Simulation summary

formula & space group & theory & net magnetic moment [μB per atom] \\
\hline
Li5Mn2Ir7Ga6 & P-4m2 & DFT (PBE) & 0.00 \\
LiMnF$_4$ & P2$_1$/c, monoclinic & r2SCAN+rVV10 & 0.00 \\
TaWSe4 & Pm & r2SCAN+rVV10 & 0.00 \\
zirconium tetrafluoride (ZrF$_4$) & Im$\bar{3}$m, cubic & DFT (PBE) & 0.00 \\
Na2HgGa & F-43m & DFT (r2SCAN) & 0.00 \\
Ca2CuZn2P3 & P63/mmc & HSEsol & 0.00 \\
La2CrVO6 & P21/c & DFT (r2SCAN) & 0.10 \\
K$_2$Mg$_5$Pb$_3$ & I4/mmm, tetragonal & DFT (r2SCAN) & 0.00 \\
Ba$_2$CrO$_4$ & Pnma, orthorhombic & DFT (r2SCAN) & 0.00 \\
trirutile Cr$_2$WO$_6$ & - & DFT (PBE) & 0.00 \\
zinc fluoride (ZnF$_2$) & P3$_2$21, trigonal & PBE0 & 0.00 \\
CoNiGe$_2$ & P2$_1$/m, monoclinic & DFT (r2SCAN) & 0.00 \\